Calculated properties

| compound | symmetry | case | functional | remark | result |
|---|---|---|---|---|---|
| ZnPb4SeTe4 | Imm2, No. 44 | - | DFT-r2SCAN | - | hole effective mass (harmonic mean over directions) 0.503 m0 |
| Li2Si3O7 | Pbcm | -0.8% uniaxial strain along [100] | DFT-r2SCAN | doubtful | hole effective mass (harmonic mean over directions) 4.857 m0 |
| In3GaAl2As5P | Cm, No. 8 | - | LAK | - | hole effective mass (harmonic mean over directions) 0.191 m0; 50th-percentile optical transition energy 4.444 eV |
| Sn6H16O4P2 | P-1, No. 2 | - | DFT (LDA) | - | hole effective mass (harmonic mean over directions) 1.409 m0 |
| AlB5N5As | P-6m2, No. 187 | - | r2SCAN+rVV10 | - | hole effective mass (harmonic mean over directions) 0.092 m0; 50th-percentile optical transition energy 3.731 eV |
| MgZnO2 | P3m1, No. 156 | - | rSCAN | doubtful | hole effective mass (harmonic mean over directions) 0.847 m0 |
| GaAl2P3 | Cc, No. 9 | ε_[100] = -2%, uniaxial | DFT-r2SCAN | - | hole effective mass (harmonic mean over directions) 0.335 m0; E_strained − E_unstrained 3.690 meV per atom; σ (uniaxial, tension positive) -2.829 GPa |
| C6H14N2O10 | P-1, No. 2 | - | r2SCAN+D4 | doubtful | hole effective mass (harmonic mean over directions) 2.697 m0 |